DFT results

Formula; Case; Method; Shortest bond length between an O atom of the adsorbate and an Cu atom of the surface [Å]; Shortest bond length between an C atom of the adsorbate and an Cu atom of the surface [Å]; Largest adsorption-induced change in C-O bond length [Å]; Largest adsorption-induced change in C-H bond length [Å]
HCHO(ads) on clean Cu(111); adsorbed without dissociation, 1.14/nm²; r²SCAN+rVV10; 2.05; 2.04; 0.139; -0.018